DFT results

We ran MGGAC on Cs2MgCdAg2S4 (C222) and found that its electron effective mass m* is 0.59 m_e.

We ran hybrid DFT (HSE06) on FrAgSnCl2F4 (C2) (+1.6% biaxial strain in the (001) plane, other dimensions held) and found that its electron effective mass m* is 0.58 m_e.